Simulation summary

Calculations on the B-vacancy pair (B_Al–Vac_N) in wurtzite AlN in P6_3mc, hexagonal (charge 0, spin 1/2, about Cs symmetry, nucleus: N with 1 B at 1.60 Å and 3 Al at 1.90 to 1.94 Å, 1.6 Å from the atom with the most spin) with HSE06 hybrid DFT yield a principal ¹⁴N hyperfine value (smallest in size) of 12.3 MHz, a principal ¹⁴N hyperfine value (middle in size) of 12.4 MHz, a principal ¹⁴N hyperfine value (largest in size) of 17.7 MHz and a core-polarization part of the isotropic ¹⁴N hyperfine coupling of -0.92 MHz.

With r²SCAN+rVV10, we obtain for a loss peak (mostly the bend of OH bonded to Si) in the infrared difference spectrum (after less before, reacting groups only, field normal to the surface, 20 cm-1 line width) of the step Si-O-H* + HfCl4 → Si-O-HfCl3* + HCl (earlier: SiCl4 binds at O-H and loses Cl as HCl, then H2O replaces the grafted group's Cl with OH, releasing HCl (three times)) on α-cristobalite SiO2(101) with 4.9 single silanols per nm² (1.6 nm² cell) (remark: such values missed their lab check in r2SCAN+rVV10; the product may have lower forms) a harmonic wavenumber of 1236 cm-1.

Calculations on a substitutional N impurity at the O site (N_O) in ordered Hf0.5Zr0.5O2 in Pc, monoclinic (O site, 2 Hf + 1 Zr neighbours at a mean 2.11 Å, net moment 1 μB at charge +2 and 0 μB at charge +1, metastable form at charge +1) with DD-r²SCAN (remark: the host also self-traps holes; such values missed their lab check) yield an emission width at 0 K (hole capture at charge +1) of 0.56 eV.

Calculations on the reaction HBr(g) → HBr(surface, split or whole) on initially bare hexagonal La2O3(0001) after adsorption of 3.3 HBr per nm² (1.20 nm² surface cell) with rev-vdW-DF2//r²SCAN+rVV10 (remark: not checked against measurements; a rebuilt layer, which a real surface needn't reach) yield a mean reaction energy (from zero up to this coverage) of -2.16 eV and a mean reaction energy (from 1.7 per nm² up to this coverage) of -2.42 eV.

Calculations on a Si dangling bond (backed by three Si) near the interface of HfSiO4 on Si(001) (0.5 Å into the Si from interface 2, the lower (001) face of Si against HfSiO4, total charge 0, reaction: Si• + H2O → Si-OH + H) with RPBE (remark: one path at one site in one model; the released atom ends up bonded, not free; an end point may not be fully relaxed; more than one step, with one saddle converged; the path dips below its end; not checked against measurements) yield a reverse barrier of 1.04 eV.

Calculations on an N atom (in H8NSi3; bonded to 3 Si) of the adsorbed product of the step N-H* + SiH3(NSi2H6) → N-SiH2(NSi2H6)* + H2 on β-Si3N4(0001) with 6.0 NH2 and 6.0 NH per nm² (coverage 0.67 per nm²) with HSE06 ΔSCF on r²SCAN+rVV10 geometries (remark: its lab check passed, but had no case like this; the product may have lower forms) yield a core-level N 1s binding energy (from the vacuum level of the adsorbate-free surface, calibrated to one measured line) of 402.27 eV and a core-level N 1s binding-energy shift (relative to the substrate's own line) of 1.83 eV.

With r2SCAN meta-GGA, we obtain for sigma-5 (210)[001] symmetric tilt grain boundary in fcc Cu with Pt impurity (most compressed Cu substitutional site, solute coverage 1/0.86 nm⁻²) (remark: this method missed its lab check) a segregation energy from a substitutional site in bulk Cu (negative if bound) of 0.01 eV.

Calculations on ligand substitution in aqueous medium ([Ru(OH)4(H2O)2] + C6H8O7 ⇄ [Ru(C6H5O7)(OH)(H2O)2] + 3 H2O) (ligand, in any protonation state: citrate) with PBE0-D3(BJ)/SMD//B3LYP-D4 with no outer waters (remark: not checked against measurements, and ωB97M-V/SMD's mean absolute error on binding constants is 9.3 log units) yield a log10 of the equilibrium constant at 25 °C of 16.7.

With r²SCAN+rVV10, we obtain for the etch step Br(g) → Br (on its neighbour Si), with the surface's Si-Si parted (the first reaction of Br• near the Si-Si chain bond of (*Si)(*SiF)2SiF) on Si(110) capped by a monolayer of F, one on each topmost Si (1.25 nm² surface cell) (remark: this method missed its lab check on barriers; another bond may react more easily; no saddle was found; semilocal DFT tends to lower or remove radicals' barriers) an activation barrier (from the start of the path) of 0.00 eV.

With LDA on r²SCAN+rVV10 geometries, we obtain for a shorted capacitor of polar (Pca21) Hf0.5Zr0.5O2 (001) between O-ended RuO2(100) electrodes (8 cation planes thick, ordered alloy, rutile RuO2 strained to fit the film, abrupt single-domain model, polarization counted from cubic fluorite, with 1/2 O removed and 1/2 F added for each outermost cation at its top interface, at the bottom electrode) (remark: the same calculation in r2SCAN+rVV10 missed its lab check; an electrode reconstructed; sensitive to spin; includes any change in the interface's bonding) a change in the electron barrier on polarization switching (pointing away from the electrode minus toward it) of 1.46 eV.

Calculations on an O atom (bonded to 2 Si at 1.64 to 1.65 Å with an angle of 153°; 2.5 Å from the defect's centre; 4.4 Å into the amorphous Si4O5N2 from the other interface) at a Si dangling bond (backed by two N and one O) with added OH (charge 0; 4.2 Å into the amorphous Si4O5N2 from the interface) in a stack of Si4O5N2/Si(001) stack with HSE06 hybrid DFT (remark: one small model of the interface) yield an intrinsic-atomic-orbital (IAO) charge of O (ground state) of -0.91 e.

Calculations on an ordered monolayer of the alkyne C6H10 (R-C≡CH → RCC* + ½ H2, R = butyl) on (111) face of bare gold (4.58 molecules per square nanometre, with 1 in the computational cell) with optB88-vdW on rev-vdW-DF2 geometries (remark: this kind of calculation missed its lab check; such changes were mostly too negative; noisy by about 0.05 eV; without the herringbone reconstruction) yield a change in work function on coating of -2.13 eV.

Calculations on decohesion between adjacent (10-11) planes in hexagonal Sc in P6_3/mmc, hexagonal (bulk interplanar distance at the cut d = 2.10 Å) with r2SCAN meta-GGA (remark: a lower, probably false magnetic state was set aside) yield a traction (at a rigid opening of 1.05 Å) of 11.5 GPa, a traction (at a rigid opening of 1.4 Å) of 10.4 GPa, a traction (at a rigid opening of 1.9 Å) of 8.07 GPa, a traction (at a rigid opening of 2.6 Å) of 4.94 GPa and a traction (at a rigid opening of 3.6 Å) of 1.94 GPa.

With r²SCAN on HSE06 geometries, we obtain for the Ca-N pair (Ca_Al–N_O) in sapphire (Al2O3) (charge -1, spin 1/2, about C1 symmetry, nucleus: O with 3 Al at 1.81 to 1.93 Å and 1 Ca at 2.29 Å, 2.72 Å from the atom with the most spin) a quadrupole coupling eQVzz/h of ¹⁷O of 3.20 MHz and a net spin on the atom (in its Voronoi cell) of 0.012 electrons.

With optB88-vdW//rev-vdW-DF2, we obtain for the reaction Ir(MeCp)* + H* → Ir* + MeCpH* on Ir(100) (MeCpH: 1-methylcyclopentadiene) (remark: the same calculation in rev-vdW-DF2 missed its lab check; only an estimate, as no saddle converged) an activation barrier from the separately adsorbed reactants of 2.04 eV.

Calculations on interstitial O2 in a-InGaZnO with In:Ga:Zn = 2:1:3 (at a site beside a void where it rests at charge 0 as a triplet O2 molecule, with O bonded to Zn at 2.36 Å, Zn at 2.43 Å, and O bonded to Zn at 2.20 Å, Fermi level at the conduction band minimum, against O2 gas) with HISS (remark: a learned potential made the glass; not checked against measurements, and a related check on crystals missed; without dispersion; one site in one model) yield a formation energy (charge -1) of 0.89 eV.